Computed values

[SOGGA11] C₂CuN₂Se₂ (space group C2/m, No. 12), at 0.5 GPa (remark: doubtful): net spin moment = 0.00 μ_B/atom
[HSE12s] W3Ta2TiAl2 (space group Pm): D(E) averaged from about 0.2 eV below to about 0.2 eV above E_F = 0.682 states/eV per atom